Q: What does r2SCAN+D3(BJ) give for Al2Ge4O11 in P-1 (-1% uniaxial strain along [010])?
A: The hole mass (harmonic mean over directions) is 3.212 m_e, the energy relative to the unstrained cell is 0.493 meV/atom and the uniaxial stress, positive in tension is -1.020 GPa.

Q: What does PBE give for CdZnTe2 in P-4m2 (+1.2% biaxial strain in the (110) plane)?
A: The hole mass (harmonic mean over directions) is 0.166 m_e, the energy relative to the unstrained cell is 1.237 meV/atom and the mean in-plane stress, positive in tension is 0.497 GPa.

Task: estimate the GFN1-xTB (tight binding) result for GeSi5N8 in Pm (-3% biaxial strain in the (001) plane).
Answer: hole mass (harmonic mean over directions) 2.006 m_e, energy relative to the unstrained cell 21.58 meV/atom and mean in-plane stress, positive in tension -10.19 GPa

Q: What does LDA give for K<sub>2</sub>TeBr<sub>6</sub> in Fm-3m, No. 225 (2 GPa)?
A: The hole mass (harmonic mean over directions) is 0.979 m_e.

Task: estimate the LDA result for LaAlTe<sub>3</sub> in P3m1, No. 156.
Answer: hole mass (harmonic mean over directions) 0.507 m_e

Q: What does PBEsol give for BaTiSe2H2 in Pmm2?
A: The hole mass (harmonic mean over directions) is 0.343 m_e.

Q: What does PBE give for SiGe5N8 in Pm (+0.75% shear strain between [010] and [001]) (remark: doubtful)?
A: The hole mass (harmonic mean over directions) is 8.399 m_e.

Task: estimate the PBE+U+D3(BJ)-ATM result for Ce3ZrO8 in P4/mmm (remark: doubtful).
Answer: hole mass (harmonic mean over directions) 1.466 m_e

As measured, PbTiO3 (Pm-3m) has a C11 of 234 GPa (cubic paraelectric, 783 K). As measured, PbTiO3 (P4mm) has a Young's modulus of 81 GPa (298 K).
Task: estimate the PBEsol result for cubic perovskite PbTiO<sub>3</sub>.
Answer: hole mass (harmonic mean over directions) 0.414 m_e, shear modulus (Hill average) 98.88 GPa, Young's modulus (Hill average) 252.8 GPa, elastic constant C11 318.2 GPa and elastic constant C12 125.9 GPa

Q: What does PBEsol give for MgZn<sub>4</sub>Se<sub>5</sub> in R3m, No. 160?
A: The hole mass (harmonic mean over directions) is 0.263 m_e.

Task: estimate the mBJ result for Ag<sub>2</sub>TaNbO<sub>6</sub> in R-3, No. 148 (remark: doubtful).
Answer: hole mass (harmonic mean over directions) 2.058 m_e

Q: What does PBEsol give for BaCaHfZrO<sub>6</sub> in Pmmm, No. 47 (remark: doubtful)?
A: The hole mass (harmonic mean over directions) is 1.211 m_e.